DFT results

## orthorhombic LaPd<sub>2</sub>Te<sub>2</sub> (space group Pnma), (010)-oriented surface
learned potential, on a structure that it relaxed and DFT didn't results
ΔE_H* (MLFF energy and relaxation, not DFT-relaxed): 0.10 eV